Computed values

* Sn3STe2 (P-3m1): SevenNet-l3i5 (machine-learned potential) Voigt–Reuss–Hill shear modulus 21.60 GPa, polycrystalline Young's modulus (Hill) 55.72 GPa, c11 71.30 GPa, c12 26.64 GPa, c13 35.10 GPa, c33 60.82 GPa
* GaP (gallium monophosphide) (P6₃mc), in the InP lattice: GGA-PBE incompressibility 19 GPa [measured: unstrained GaP (zincblende, F-43m): bulk modulus = 88 GPa]